First-principles data

Compound  Symmetry  System  Theory  Remark  Surface energy per unit area [J/m²]  measured
rutile titanium(IV) oxide(100) slab  -  11.5 Å film  PBE  doubtful: it includes the strain energy of another functional's geometry  0.65  TiO2 (rutile, P42/mnm): mean surface energy 2.2 J/m² (anhydrous surface)
CsLiTeO$_{4}$(100) slab  I$\bar{4}$  12.1 Å film  SevenNet-0+D3(BJ) (machine-learned potential)  -  0.37  -
Nb$_{5}$VN$_{3}$(010) slab  Cm  18.2 Å film  PET-OMat-S (machine-learned potential)  -  2.40  -
copper chromium disulfide (CuCrS$_{2}$)  R3m  (11$\bar{2}$0) face, 6.9 Å film  SevenNet-l3i5 (machine-learned potential)  -  0.50  -